Calculated properties

Calculations on a cubic CaS (100)/tetragonal LaOF (001) junction with r²SCAN+rVV10 yield a work of separation of 1.42 J/m², a closest atomic contact across the interface of 2.19 Å and a dipole potential step across the interface of -1.29 eV.
With r²SCAN+rVV10, we obtain for Pm-3n V3Sn(100) on Fm-3m Au(111) a work of separation of 2.86 J/m², a closest atomic contact across the interface of 2.49 Å and a work function of V$_{3}$Sn minus that of Au of -1.56 eV.
With r²SCAN+rVV10, we obtain for a Ta (110)/Sc$_{2}$O$_{3}$ (110) stack (remark: this method failed a lab check: a work of adhesion's change between two substrates) a work of separation of 1.83 J/m², a metal–substrate work of adhesion W$_{a}$ (not exceeding 2σ_metal) of 1.83 J/m² and a contact angle of 111 degrees.
With r²SCAN+rVV10 with HSE06 band edges, we obtain for hexagonal Hf$_{3}$Al$_{3}$C$_{5}$ (0001) on tetragonal AgGaSe$_{2}$ (101) (remark: this method failed a lab check: a barrier's change between two metals on one substrate) a φ$_{Bn}$ of 0.0419 eV and a φ$_{Bp}$ of 1.35 eV.
With r²SCAN+rVV10 with HSE06 band edges, we obtain for Pm-3m YMg(111) on P-3m1 SrZn2P2(0001) (remark: this method failed a lab check: a barrier's change between two metals on one substrate) a φ$_{Bn}$ of 0.755 eV and a φ$_{Bp}$ of 0.690 eV.
Calculations on a hexagonal Hf (10$\bar{1}$0)/fcc Cu (111) junction, fit 3 with r²SCAN+rVV10 yield a work of separation of 3.73 J/m², a closest atomic contact across the interface of 2.49 Å and a work function of Hf minus that of Cu of -0.937 eV.
Calculations on P31c Si3N4(10-10) on C2/m Ga2O3(100) with r²SCAN+rVV10 with HSE06 band edges yield a valence band offset E$_{v}$(Si$_{3}$N$_{4}$) − E$_{v}$(Ga$_{2}$O$_{3}$) of 1.82 eV and a conduction band offset E$_{c}$(Si$_{3}$N$_{4}$) − E$_{c}$(Ga$_{2}$O$_{3}$) of 3.80 eV.
Calculations on a rhombohedral Bi$_{2}$Se$_{3}$ (0001)/tetragonal CsN$_{3}$ (110) junction with r²SCAN+rVV10 yield a work of separation of 0.118 J/m², a closest atomic contact across the interface of 3.69 Å and a dipole potential step across the interface of 0.842 eV.
With r²SCAN+rVV10 with HSE06 band edges, we obtain for the orthorhombic CrSBr (001)/hexagonal MoTe$_{2}$ (0001) heterointerface a valence band offset E$_{v}$(CrSBr) − E$_{v}$(MoTe$_{2}$) of -1.34 eV and a conduction band offset E$_{c}$(CrSBr) − E$_{c}$(MoTe$_{2}$) of -0.815 eV.
With r2SCAN meta-GGA, we obtain for Ti$_{2}$NbO$_{6}$ (space group P4$_{2}$/mnm, No. 136) a bulk modulus of 227 GPa.
With r²SCAN+rVV10, we obtain for an orthorhombic PtGe (011)/monoclinic Ta$_{2}$O$_{5}$ (100) junction (remark: this method failed a lab check: work of separation) a work of separation of 0.685 J/m².
With r²SCAN+rVV10, we obtain for a cubic AlP (100)/hexagonal MoSe$_{2}$ (0001) junction, fit 2 a work of separation of 0.361 J/m², a closest atomic contact across the interface of 2.67 Å and a dipole potential step across the interface of 0.681 eV.